formula  symmetry  theory  remark  result
rhombohedral thallium chlorate (TlClO3)  R3m, no. 160  HSE06  -  theoretical minimum vertical gap between the valence and conduction bands 5.66 eV; theoretical E_gap with SO coupling 5.41 eV; theoretical min. direct gap (incl. SOC) 5.41 eV
monoclinic NaUIBr4  C2/m, no. 12  HSE06  -  theoretical minimum vertical gap between the valence and conduction bands 2.91 eV
rhombohedral rubidium thallium vanadium bromide RbTl2VBr6  R-3, no. 148  HSE06  -  theoretical minimum vertical gap between the valence and conduction bands 2.59 eV; theoretical E_gap with SO coupling 2.48 eV
PdTaF6  I4/mmm  HSE06  -  theoretical minimum vertical gap between the valence and conduction bands 3.16 eV
triclinic Li2Cu5Si4O14  P-1, no. 2  HSE06  -  theoretical minimum vertical gap between the valence and conduction bands 4.10 eV
La2NiPdO6  P21/c  HSE06  -  theoretical minimum vertical gap between the valence and conduction bands 2.83 eV
tetragonal Ag2MgSiS4  I-42m, no. 121  GW (G0W0@r2SCAN)  -  theoretical minimum vertical gap between the valence and conduction bands 3.01 eV; quasiparticle renormalization factor Z at the VBM 0.77; CBM quasiparticle weight Z 0.81; theoretical E_gap with SO coupling 2.95 eV; theoretical min. direct gap (incl. SOC) 2.98 eV
tetragonal magnesium manganese telluride MgMn3Te4  P-4m2, no. 115  r2SCAN+rVV10  -  theoretical minimum vertical gap between the valence and conduction bands 2.13 eV; theoretical E_gap with SO coupling 1.98 eV
cubic rubidium hexafluorosilicate (Rb2SiF6)  Fm-3m, no. 225  HSE06  -  theoretical minimum vertical gap between the valence and conduction bands 9.58 eV; theoretical E_gap with SO coupling 9.57 eV
monoclinic C7H9BrCuN  C2/c, no. 15  HSE06  -  theoretical minimum vertical gap between the valence and conduction bands 2.72 eV; theoretical E_gap with SO coupling 2.71 eV
triclinic C16H18ClN3O2  P-1, no. 2  HSE06  -  theoretical minimum vertical gap between the valence and conduction bands 2.94 eV; theoretical E_gap with SO coupling 2.93 eV
monoclinic zinc aluminum sulfide Zn2Al2S5  P2_1, no. 4  HSE06  -  theoretical minimum vertical gap between the valence and conduction bands 4.27 eV; theoretical E_gap with SO coupling 4.27 eV
orthorhombic Fe(N2H4)(PO4)  Pccn, no. 56  HSE06  -  theoretical minimum vertical gap between the valence and conduction bands 3.41 eV
Na3Sc2RuO6  C2/m  HSE06  -  theoretical minimum vertical gap between the valence and conduction bands 2.17 eV
Er(HSO4)3-II  -  HSE06  4f levels left out  theoretical minimum vertical gap between the valence and conduction bands 8.15 eV
trigonal radium manganese fluoride RaMn2F6  P-31m, no. 162  r2SCAN+U  -  theoretical minimum vertical gap between the valence and conduction bands 3.35 eV; theoretical E_gap with SO coupling 3.18 eV
rutile FeF2  P42/mnm  HSE06  -  theoretical minimum vertical gap between the valence and conduction bands 3.81 eV
trigonal KCdZn2(BO3)2F  P-31c, no. 163  HSE06  -  theoretical minimum vertical gap between the valence and conduction bands 5.02 eV; theoretical E_gap with SO coupling 4.64 eV
trigonal cesium lead cobalt fluoride Cs3PbCo2F9  P-3m1, no. 164  HSE06  -  theoretical minimum vertical gap between the valence and conduction bands 5.20 eV; theoretical E_gap with SO coupling 5.08 eV
trigonal cesium scandium vanadium iodide CsScVI6  P312, no. 149  HSE06  -  theoretical minimum vertical gap between the valence and conduction bands 3.06 eV; theoretical E_gap with SO coupling 2.96 eV
V6O7F5  P1  HSE06  -  theoretical minimum vertical gap between the valence and conduction bands 1.93 eV
monoclinic terbium nickel manganese oxide Tb2NiMnO6  P2_1/c, no. 14  HSE06  4f levels left out  theoretical minimum vertical gap between the valence and conduction bands 3.35 eV
monoclinic rubidium samarium yttrium selenide Rb3SmY2Se6  C2/m, no. 12  HSE06  4f levels left out  theoretical minimum vertical gap between the valence and conduction bands 3.21 eV
trigonal potassium platinum silver hydride KPtAgH6  P312, no. 149  r²SCAN  -  theoretical minimum vertical gap between the valence and conduction bands 3.07 eV; theoretical E_gap with SO coupling 2.18 eV